Computed values

| Formula | Space group | System | Theory | Remark | Result |
|---|---|---|---|---|---|
| triclinic Ge2 Si3 Sn1 | P1, No. 1 | neutral silicon vacancy defect (site 4 of 6), 48-atom cell, from the pure elements | DFT (r2SCAN) | doubtful: a label or description may not fit the structure that was computed | formation enthalpy 1.59 eV |
| orthorhombic Al1 Au2 Sr2 | Fdd2, No. 43 | - | DFT (r2SCAN) | - | E_form -0.71 eV/atom |
| Al1 Cu5 | - | slab cut parallel to the (10-10) plane, about 8 Å thick ({11-20} on the underlying hexagonal axes), with Ru for the outermost Cu | hybrid DFT (HSE06) | - | workfunction 4.82 eV |
| GaAl2B2N5 | Imm2 | (010) surface, 21.4 Å film | mTASK | - | E_vac − E_VBM 3.54 eV |